Computed values

diamond cubic silicon (#227), Se substitutional adjacent to a Pt substitutional, total magnetization (μB): 0 for q = +2, 1 for q = +1 | HISS (remark: such values missed their lab check) | vertical emission energy for radiative capture of an electron by the defect in charge state +2: 0.88 eV | E<sub>opt</sub> (vertical), electron photoionization to the conduction band from charge +1: 1.17 eV | vertical emission energy for radiative hole capture at charge state +1: 0.25 eV | vertical photoionization energy for hole emission from charge state +2: 0.54 eV